First-principles data

compound, space group, theory, total magnetic moment per atom [μB/atom]
Ta4BeB3, "Pmm2, orthorhombic", r2SCAN, 0.00
kusachiite (copper bismuth oxide), -, r²SCAN+rVV10, 0.00
kagome-staircase cobalt orthovanadate, -, r2SCAN, 0.00
Sc2Tc, I4/mmm, PBEsol, 0.00
Ag(AsF6)F, "Pnma, orthorhombic", r²SCAN+rVV10, 0.00
CsAuGeSe3, "C2/m, monoclinic", r²SCAN+rVV10, 0.00
CeNiZn4, P-6m2, r2SCAN, 0.00
Co3CdN, Pm-3m, r2SCAN, 0.75
ordered ZnBeTe1.9375S0.0625, "Imm2, orthorhombic", HSEsol, 0.00
GePN3, "Cc, monoclinic", HSE06, 0.00
KOs2O6, "I4122, tetragonal", r²SCAN+rVV10, 0.00
ordered Mg0.25Cd0.75S, "P-4m2, tetragonal", r2SCAN, 0.00